* Sb_Si at the (211) twin boundary in C11b MoSi2, 0.85 nm² per solute atom: GGA-PBEsol (remark: not checked against measurements) segregation energy at the most stable site, relative to a substitutional site in bulk MoSi2 (negative = favorable segregation) -1.07 eV